Calculated properties

- (2×1) Si(100) with H on every dimer atom, one each, etch step (*Si)Si(OH)3 + H2O(g) → *SiH + Si(OH)4(g) (H2O breaking the last Si-Si back bond; once the site has reacted with 2 H2O), 1.18 nm² surface cell: r2SCAN+rVV10 (remark: not checked against measurements) binding energy of the reactant on the surface before reaction (negative if bound) -0.47 eV, reaction energy ΔE = E(separated products) − E(separated reactants) -1.10 eV, ΔE_rxn (separated reactants → adsorbed products, before desorption) -1.49 eV, desorption energy of the gaseous reaction product 0.39 eV
- α-cristobalite SiO2(101) with 4.9 single silanols per nm², etch step (*O)3Si(NH2) + HF(g) → (*O)3SiF + NH3(g) (HF replacing NH2), 1.63 nm² cell: r2SCAN+rVV10 (remark: not checked against measurements) initial-state adsorption energy Ead (negative for binding) -0.87 eV, reaction energy ΔEr (free reactants → free products) -0.73 eV, ΔE (separated reactants → adsorbed products) -1.08 eV, energy required to desorb the volatile reaction product 0.35 eV